r²SCAN run on orthorhombic O5PdRb2Te (Cmcm) finished: shear modulus = 29 GPa, Young's modulus E = 78 GPa
DD-RSH-CAM with spin-orbit coupling run on rhombohedral As2Ca3Cd2Se2 (R-3m) finished: calculated energy band gap = 2.05 eV
HSE06, on the structure from r²SCAN, of the electrons alone, at long wavelengths run on monoclinic Gd2HfMgO6 (P2_1/c) finished: double refraction = 0.052
r²SCAN run on tetragonal CoNNi (P4/mmm) finished: maximum magnetic moment on an individual atom = 1.33 μB, J_s = 0.00 T, absolute DOS spin polarization at E_F = 0.00 %, energy change from FM to the most stable non-FM ordering = -39 meV per magnetic atom
r²SCAN run on monoclinic C5Hf5Nb(010) surface (C2/m) finished: work function φ = 3.38 eV
derived from HSE06, and from the study of self-trapping (r²SCAN+rVV10, with the carrier's self-interaction removed), with any spin-orbit correction run on triclinic lithium pentafluorooxotellurate(VI) (P1) finished: calculated separation of the self-trapped hole level from the CBM (any SOC correction included in the gap) = 1.86 eV
GGA-PBEsol run on tetragonal B4BaFe4 (P4_2/n) finished: formation energy = -0.20 eV/atom
HSE run on Li3SrCaPN4 (P21) finished: calculated energy band gap = 3.69 eV